First-principles data

[r2SCAN meta-GGA] La6Ti3S14 (space group P3): incompressibility = 63 GPa